Q: What does PBEsol give for ScVGe (space group P-62m)?
A: The volume per atom is 16.8 A^3/atom.